Computed values

| compound | system | functional | remark | TS energy vs. gas-phase reactant [eV] |
|---|---|---|---|---|
| dissociation of adsorbed Si2Cl6 into adsorbed SiCl2SiCl3 and adsorbed Cl on the Si-terminated (10-12) surface of NbSi2 precovered with 7.8 Cl per nm² | surface cell area 1.53 nm² | rev-vdW-DF2 | this method missed its lab check on clean surfaces' barriers; the surface itself rearranges; counts from the reactant's rearranged layer; only an estimate, as no saddle converged | 1.77 |